A recoiling O atom in InGaZnO4 (layered, Ga/Zn-ordered structure, axes b < a < c, bonded to 2 Ga and 2 Zn, 182-atom cell at 0 K, kicked along [0.08 1 0.03], 40° from pointing at a bonded neighbour, on a line that passes 0.6 Å from the O atom 3.2 Å ahead, one trajectory after a recoil of 17.2 eV) was studied in r2SCAN molecular dynamics (remark: may be off, as a trajectory didn't conserve energy well), where its kinetic energy of the primary knock-on atom at 28.32 fs equals 2.13 eV, its kinetic energy of the primary knock-on atom at 42.61 fs equals 0.78 eV, its kinetic energy of the primary knock-on atom at 64.23 fs equals 0.33 eV, its kinetic energy of the primary knock-on atom at 93.38 fs equals 0.43 eV, its kinetic energy of the primary knock-on atom at 141.9 fs equals 0.13 eV and its kinetic energy of the primary knock-on atom at 207.67 fs equals 0.07 eV.

Within r2SCAN molecular dynamics, a recoiling Mo atom in MoS2 (2H polytype, bonded to 6 S, 150-atom cell at 0 K, at r2SCAN+rVV10's lattice, kicked about 3° off [10-10], 65° from pointing at a bonded neighbour, on a line that passes 1.4 Å from the Mo atom 2.8 Å ahead, one trajectory after a recoil of 51.4 eV) is found to have a kinetic energy of the primary knock-on atom at 69.03 fs of 0.88 eV, a kinetic energy of the primary knock-on atom at 103.77 fs of 0.04 eV, a kinetic energy of the primary knock-on atom at 150.85 fs of 0.83 eV, a kinetic energy of the primary knock-on atom at 228.98 fs of 4.39 eV, a kinetic energy of the primary knock-on atom at 340.24 fs of 0.19 eV and a kinetic energy of the primary knock-on atom at 509.25 fs of 0.29 eV.